Simulation summary

rev-vdW-DF2 predicts that the reaction MoOCl4* + Si* → MoOCl3* + SiCl* on Si-terminated Mo5Si3(110) (remark: this method puts whole depositions too far uphill; a bond is so stretched that an adsorbate may be little more than its pieces) has a reaction energy with each species adsorbed separately of -1.05 eV.
ωB97X-D3(BJ) gives gaseous Co(C2H4) (name: (ethylene)cobalt) (remark: a ground state's spin is unsure) a ZPVE of 1.423 eV, a lowest normal-mode frequency (harmonic) of 345 cm⁻¹ and a max. harmonic vib. freq. of 3216 cm⁻¹.
B2GP-PLYP-D3(BJ)//ωB97X-D3(BJ) predicts that the gas-phase dissociative electron attachment e⁻ + TiF → Ti + F⁻ (remark: not checked against measurements; a ground state's spin is unsure) has a thermodynamic threshold (T = 0 K) of 2.35 eV.
rev-vdW-DF2//r²SCAN+rVV10 gives the reaction CoCp(CO)2 → Co(C5H5)(CO)* + CO* (CoCp(CO)2 = dicarbonyl(cyclopentadienyl)cobalt) at a full inhibitor layer of aniline (bound by aniline → C6H6N* + ½ H2; 1.9 per nm²) on bare Ru(0001) surface (lateral cell area: 1.57 nm²) (remark: not checked against measurements; its electronic state is in doubt) a transition-state energy relative to the separated reactants of -2.41 eV and a reaction barrier from the adsorbed state of 0.44 eV.